Computed values

Calculations on monoclinic Hf2 N5 Nb1 Zr2 [C2/m] with SevenNet-0 (machine-learned potential) (remark: doubtful: the cell and its end members may not have kept one structure) yield an E_mix (ref. Hf3Zr2N5 and Nb3Zr2N5, both C2/m) of -23.26 meV per atom.

Calculations on HfNb2Zr2N5 [Cm] with PBE (remark: doubtful: the cell and its end members may not have kept one structure) yield an E_mix (ref. Hf3Zr2N5 and Nb3Zr2N5, both C2/m) of -11.29 meV per atom.